Calculated properties

At the r2SCAN level, Zn2MnSe3 in Cc (at 300 K) shows a lattice thermal conductivity along the a axis within a single 100 nm grain of 5.3 W/m-K, an intragrain lattice thermal conductivity along b for a grain size of 100 nm of 4.8 W/m-K and a grain-interior phonon thermal conductivity parallel to c at 100 nm grain size of 5.3 W/m-K.
At the r2SCAN level, NdIrSi3 in I4mm shows a plasma energy ħω_p along a of 4.2 eV and an ω_p (E ∥ c) of 3.9 eV.
At the r2SCAN level, Ba2Zr7O16 in R-3 (at 600 K) shows a lattice thermal conductivity along the a axis within a single 100 nm grain of 2.4 W/m-K, an intragrain lattice thermal conductivity along b for a grain size of 100 nm of 2.4 W/m-K and a grain-interior phonon thermal conductivity parallel to c at 100 nm grain size of 2.5 W/m-K.
At the HSE06 + spin-orbit coupling level, holes in ScPtBi in F-43m shows a 900 K Seebeck coefficient when doped to 1e+18 carriers per cubic centimeter of 10 uV/K, a 900 K Seebeck coefficient when doped to 1e+19 carriers per cubic centimeter of 38 uV/K and a 900 K Seebeck coefficient when doped to 1e+20 carriers per cubic centimeter of 136 uV/K.
At the r²SCAN+U+rVV10 level, molybdenum dioxide (MoO2) in R3m (at 600 K) shows a 50% thermal conductivity accumulation frequency at 100 nm grain size of 169 cm-1 and a 90% thermal conductivity accumulation frequency at 100 nm grain size of 307 cm-1.
At the HSE06 + spin-orbit coupling level, electrons in perovskite BaZrS3 in Pnma shows a 300 K Seebeck coefficient when doped to 1e+18 carriers per cubic centimeter of -483 uV/K, a 300 K Seebeck coefficient when doped to 1e+19 carriers per cubic centimeter of -301 uV/K, a 300 K Seebeck coefficient when doped to 1e+20 carriers per cubic centimeter of -159 uV/K and a 300 K Seebeck coefficient when doped to 1e+21 carriers per cubic centimeter of -42 uV/K.
At the r²SCAN+rVV10 level, Sr2OTe in P4/nmm shows a lattice vibrational free energy at 50 K of 30 meV per atom, a lattice vibrational free energy at 100 K of 25 meV per atom, a lattice vibrational free energy at 200 K of 3 meV per atom, a lattice vibrational free energy at 298 K of -30 meV per atom, a lattice vibrational free energy at 600 K of -173 meV per atom and a lattice vibrational free energy at 1000 K of -422 meV per atom.
According to HSE06 + spin-orbit coupling, holes in ScCuGe in P-62m has a 300 K Seebeck coefficient when doped to 1e+18 carriers per cubic centimeter of -15 uV/K, a 300 K Seebeck coefficient when doped to 1e+19 carriers per cubic centimeter of -15 uV/K, a 300 K Seebeck coefficient when doped to 1e+20 carriers per cubic centimeter of -15 uV/K and a 300 K Seebeck coefficient when doped to 1e+21 carriers per cubic centimeter of 10 uV/K.
At the r2SCAN level, ScGaO3 in R-3 (at 300 K) shows a lattice thermal conductivity along the a axis within a single 100 nm grain of 6.9 W/m-K, an intragrain lattice thermal conductivity along b for a grain size of 100 nm of 6.9 W/m-K and a grain-interior phonon thermal conductivity parallel to c at 100 nm grain size of 6.4 W/m-K.
According to r²SCAN + spin-orbit coupling, BaYAgTeSe2 in Cmcm has a thermopower S (undoped, a direction, 600 K) of 19 uV/K, a thermopower S (undoped, a direction, 900 K) of -54 uV/K, a Seebeck coefficient along b at zero doping and T = 600 K of -591 uV/K, a Seebeck coefficient along b at zero doping and T = 900 K of -515 uV/K, a Seebeck coefficient S_c of the undoped material at 600 K of 474 uV/K and a Seebeck coefficient S_c of the undoped material at 900 K of 328 uV/K.
At the r2SCAN level, anti-rutile dititanium nitride shows an electron-phonon resistivity at 300 K of 23 micro-ohm cm.
According to r²SCAN+rVV10, AgMg2InTe4 in I-42m (at 300 K) has a κ_ph of 2.5 W/m-K, an isotopically pure κ_ph of 2.6 W/m-K, a lattice contribution to the thermal conductivity with 100 nm grains of 1.4 W/m-K, a lattice thermal diffusivity of 2.1 mm²/s, a constant-volume volumetric heat capacity ρc_v of 1.19 MJ/(m³ K) and a heat-capacity-weighted anharmonic linewidth-to-frequency ratio in percent of 1.7.